DFT results

When F on O's site next to La on Hf's site in HfO2 (Pca21) (charge +1, spin 1/2, on the O site with 3 Hf at a mean 2.10 Å, about C1 symmetry, nucleus: O with 3 Hf at 2.03 to 2.14 Å, 4.54 Å from the atom with the most spin) is calculated with r²SCAN on HSE06 geometries (remark: a lower, rearranged state exists; the electron may be partly the host's own), the ¹⁷O quadrupole coupling constant is 1.29 MHz and the integrated spin magnetization in the atom's Voronoi volume is 0.028 electrons. We ran r²SCAN on HSE06 geometries on the Si_{Al}–Si_{Al} complex in α-Al₂O₃ (charge +1, spin 1/2, about C1 symmetry, nucleus: O with 1 Si at 1.70 Å and 2 Al at 1.85 to 1.96 Å, 2.45 Å from the atom with the most spin) (remark: this charge is never the stable one; the sign means little, as η is near 1) and found that its ¹⁷O quadrupole coupling constant is 4.01 MHz. We ran DD-PBE0 on HSE06 geometries on Pd on Zr's site in monoclinic ZrO2 (P21/c) (charge +2, spin 1, about C1 symmetry, nucleus: O with 3 Zr at 2.06 to 2.14 Å, 4.75 Å from the atom with the most spin) (remark: a lower, rearranged state exists; the sign means little, as η is near 1) and found that its ¹⁷O quadrupole coupling constant is -0.63 MHz. We ran PBEsol on HSE06 geometries on the Mg_{Ti}–Mg_{Ti} complex in rutile TiO₂ (charge -1, spin 1/2, about C1 symmetry, nucleus: O with 1 O at 1.32 Å, 2 Mg at 2.03 to 2.25 Å and 1 Ti at 2.56 Å, 1.32 Å from the atom with the most spin) (remark: this charge is never the stable one; the sign means little, as η is near 1) and found that its ¹⁷O quadrupole coupling constant is 14.5 MHz. When the Ga_{Hf}–V_{O} complex in ordered Hf₀.₅Zr₀.₅O₂ (#7) (polar orthorhombic phase, Hf and Zr in alternate (001) planes, charge -2, spin 1/2, on the O site with 2 Hf and 1 Zr at a mean 2.11 Å, about C1 symmetry, nucleus: O with 2 Hf at 2.11 to 2.25 Å and 2 Zr at 2.16 to 2.20 Å, 2.2 Å from the atom with the most spin) is calculated with r²SCAN on HSE06 geometries, the ¹⁷O quadrupole coupling constant is 1.10 MHz and the integrated spin magnetization in the atom's Voronoi volume is 0.062 electrons. We ran r²SCAN on HSE06 geometries on the Hf_{Si}–Sn_{Si} complex in quartz (SiO₂) (#154) (charge -1, spin 1/2, about C1 symmetry, nucleus: O with 1 Si at 1.58 Å and 1 Sn at 2.02 Å, 2.02 Å from the atom with the most spin) (remark: a lower, rearranged state exists) and found that its ¹⁷O quadrupole coupling constant is 3.80 MHz and its integrated spin magnetization in the atom's Voronoi volume is 0.159 electrons.